Calculated properties

Interstitial nitrogen at an undissociated basal-plane screw dislocation in hexagonal Ga1 N1 (space group P6<sub>3</sub>mc, no. 186) (Burgers vector 1/3⟨11-20⟩, line along ⟨11-20⟩, core structure: shuffle set, in the middle of a six-membered ring, one defect per 12.7 Å of line) was studied in HSE06 on r²SCAN geometries (remark: not checked against measurements), where its most stable charge state (at the core, Fermi level at mid-gap) equals 0.00 e, its most stable charge state (in the bulk, Fermi level at mid-gap) equals 1 e, its transition level above the bulk valence band (+3/+2, at the core) equals 0.63 eV, its transition level above the bulk valence band (+2/+1, at the core) equals 1.11 eV, its transition level above the bulk valence band (+1/0, at the core) equals 1.16 eV and its transition level above the bulk valence band (0/-1, at the core) equals 1.81 eV.
one excess Pt atom in hydrogenated a-SiN at 20 at.% H (Fermi level at mid-gap) was studied in PBEsol on r²SCAN geometries (remark: not checked against measurements; the glass is a bond-switching model), where its most stable charge state equals 0.00 e.
Within HSE06 on r²SCAN geometries, substitutional O on the Sb site at the Sb-core 30° Shockley partial in cubic Ga1 Sb1 (space group F-43m, no. 216) (Burgers vector 1/6⟨112⟩, line along ⟨110⟩, glide plane (111), core structure: glide set, with its core atoms paired along the line, one defect per 17.3 Å of line) (remark: not checked against measurements; an electronic state is unsure) is found to have a most stable charge state (at the core, Fermi level at mid-gap) of -1 e, a most stable charge state (in the bulk, Fermi level at mid-gap) of -1 e and a transition level above the bulk valence band (+1/-1, in the bulk) of 0.39 eV.
an added Mn atom in a-HfSiO<sub>4</sub> (Fermi level at mid-gap) was studied in DFT-r2SCAN (remark: not checked against measurements; a learned potential made the glass), where its most stable charge state equals 2 e.
H interstitial at the In-core 30° Shockley partial dislocation in cubic In1 P1 (space group F-43m, no. 216) (Burgers vector 1/6⟨112⟩, line along ⟨110⟩, glide plane (111), core structure: glide set, with its core atoms paired along the line, one defect per 16.7 Å of line) was studied in HSE06 on r²SCAN geometries (remark: not checked against measurements), where its most stable charge state (at the core, Fermi level 65% of the way up the gap) equals 1 e, its most stable charge state (in the bulk, Fermi level 65% of the way up the gap) equals 1 e and its transition level above the bulk valence band (+1/-1, in the bulk) equals 1.33 eV.
an added Ge atom in a-Si<sub>2</sub>N<sub>2</sub>O (Fermi level at mid-gap) was studied in r²SCAN+rVV10 on r²SCAN geometries (remark: not checked against measurements; a learned potential made the glass; no lower charge was tried; the guest binds to a flaw of the glass in some cells), where its most stable charge state equals 0.00 e.
Within HSE06 on r²SCAN geometries, Ru_Si at a 60-degree perfect dislocation in cubic Si (space group Fd-3m, no. 227) (Burgers vector 1/2⟨110⟩, line along ⟨110⟩, glide plane (111), core structure: glide set, with a 5/7 ring and its core atoms paired along the line, one defect per 15.4 Å of line) (remark: not checked against measurements) is found to have a most stable charge state (at the core, Fermi level at mid-gap) of 0.00 e and a most stable charge state (in the bulk, Fermi level at mid-gap) of 0.00 e.
Interstitial oxygen at an undissociated basal-plane screw dislocation in hexagonal Al1 N1 (space group P6<sub>3</sub>mc, no. 186) (Burgers vector 1/3⟨11-20⟩, line along ⟨11-20⟩, core structure: shuffle set, in the middle of a six-membered ring, one defect per 12.4 Å of line) was studied in HSE06 on r²SCAN geometries (remark: not checked against measurements), where its most stable charge state (at the core, Fermi level at mid-gap) equals 0.00 e, its most stable charge state (in the bulk, Fermi level at mid-gap) equals 0.00 e, its transition level above the bulk valence band (+1/0, at the core) equals 1.79 eV, its transition level above the bulk valence band (0/-2, at the core) equals 4.58 eV, its transition level above the bulk valence band (+3/+2, in the bulk) equals 0.24 eV and its transition level above the bulk valence band (+2/+1, in the bulk) equals 1.69 eV.
Within HSE06 on r²SCAN geometries, substitutional Si on the P site at the P-core 30° Shockley partial in cubic Al1 P1 (space group F-43m, no. 216) (Burgers vector 1/6⟨112⟩, line along ⟨110⟩, glide plane (111), core structure: glide set, with its core atoms paired along the line, one defect per 15.5 Å of line) (remark: not checked against measurements) is found to have a most stable charge state (at the core, Fermi level at mid-gap) of -1 e, a most stable charge state (in the bulk, Fermi level at mid-gap) of -1 e, a transition level above the bulk valence band (+1/0, in the bulk) of 0.20 eV and a transition level above the bulk valence band (0/-1, in the bulk) of 0.69 eV.
an extra Rh atom in amorphous HfAl2O5 (Fermi level at mid-gap) was studied in r²SCAN+rVV10 on r²SCAN geometries (remark: not checked against measurements; a learned potential made the glass), where its most stable charge state equals 1 e.
The C vacancy at the C core of the 90° Shockley partial in SiC (space group F-43m) (Burgers vector 1/6⟨112⟩, line along ⟨110⟩, glide plane (111), core structure: glide set, with the double-period reconstruction, one defect per 12.3 Å of line) was studied in HSE06 on r²SCAN geometries (remark: not checked against measurements), where its most stable charge state (at the core, Fermi level at mid-gap) equals 0.00 e, its most stable charge state (in the bulk, Fermi level at mid-gap) equals 2 e, its transition level above the bulk valence band (+1/0, at the core) equals 0.75 eV, its transition level above the bulk valence band (+2/+1, in the bulk) equals 1.75 eV and its transition level above the bulk valence band (+1/0, in the bulk) equals 1.82 eV.
Within DD-PBE0 on r²SCAN geometries, an extra Y atom in amorphous Si2N2O (Fermi level at mid-gap) (remark: not checked against measurements; a learned potential made the glass; the guest binds to a flaw of the glass in some cells) is found to have a most stable charge state of 1 e.
an additional Sr atom dissolved in a-SiC:H (42% H) (Fermi level at mid-gap) was studied in HSE06 on r²SCAN geometries (remark: not checked against measurements; the glass is a bond-switching model; no lower charge was tried), where its most stable charge state equals 0.00 e.
Within r²SCAN+rVV10 on r²SCAN geometries, an extra Ni atom in organosilicate glass (SiCOH) with CH2 as a quarter of its bridges (Fermi level at mid-gap) (remark: not checked against measurements; the glass is a bond-switching model) is found to have a most stable charge state of 0.00 e.
Within DD-PBE0 on r²SCAN geometries, an extra Sr atom in amorphous La2O3 (Fermi level at mid-gap) (remark: not checked against measurements; a learned potential made the glass; this method may prefer other sites) is found to have a most stable charge state of 2 e.
an extra Mg atom in amorphous Nb2O5 (Fermi level at mid-gap) was studied in DFT-r2SCAN (remark: not checked against measurements; a learned potential made the glass), where its most stable charge state equals 2 e.